Simulation summary

RuPdAl2 [Fm-3m] by DFT-r2SCAN => electron-phonon interaction constant lambda 0.199, conduction-electron mean free path at 300 K 29.25 nm
NbW [Cmmm], at 10 GPa by DFT-PBEsol => electron-phonon interaction constant lambda 0.258, conduction-electron mean free path at 300 K 18.17 nm
Ti3Ir2CuGa2Al [Amm2] by DFT-PBEsol (remark: doubtful) => electron-phonon interaction constant lambda 0.260, conduction-electron mean free path at 300 K 5.740 nm
Ca2AgCd [Fm-3m] by DFT-r2SCAN => electron-phonon interaction constant lambda 0.363, conduction-electron mean free path at 300 K 9.059 nm
Sr2Zn3Ge [Pmm2] by DFT-r2SCAN => electron-phonon interaction constant lambda 0.383, conduction-electron mean free path at 300 K 6.657 nm
A15 Mo by DFT-r2SCAN => electron-phonon interaction constant lambda 0.424, conduction-electron mean free path at 300 K 6.160 nm [experimental value: Mo (phase not stated): electron–phonon coupling constant = 0.41 (by McMillan's formula, from Tc and Debye temperature, mu* = 0.13)]
Pd2Au [C2/c] by DFT-PBEsol => electron-phonon interaction constant lambda 0.348, conduction-electron mean free path at 300 K 8.666 nm
VGe [P2_13], on the lattice of TaGe by DFT-r2SCAN => electron-phonon interaction constant lambda 0.563, conduction-electron mean free path at 300 K 2.573 nm
MgScCu2 [Fm-3m] by DFT-r2SCAN => electron-phonon interaction constant lambda 0.382, conduction-electron mean free path at 300 K 6.972 nm
Ta2AuAl [Cmm2] by DFT-r2SCAN => electron-phonon interaction constant lambda 0.461, conduction-electron mean free path at 300 K 5.995 nm
Ta5Mo3 [Cmmm] by DFT-r2SCAN => electron-phonon interaction constant lambda 0.494, conduction-electron mean free path at 300 K 7.333 nm
Pt2CdZn [Pmmm], on the lattice of Pt2AgZn by DFT-r2SCAN => electron-phonon interaction constant lambda 0.165, conduction-electron mean free path at 300 K 33.33 nm
Ba2SrCa [Pmmm] by DFT-r2SCAN => electron-phonon interaction constant lambda 0.315, conduction-electron mean free path at 300 K 7.684 nm
NbTiMo2 [Imm2], on the lattice of NbWMo2 by DFT-PBEsol => electron-phonon interaction constant lambda 0.476, conduction-electron mean free path at 300 K 6.844 nm
Li2IrSb [F-43m] by DFT-r2SCAN => electron-phonon interaction constant lambda 0.669, conduction-electron mean free path at 300 K 5.636 nm
NbTa2Mo3 [Cmm2] by DFT-r2SCAN => electron-phonon interaction constant lambda 0.533, conduction-electron mean free path at 300 K 7.952 nm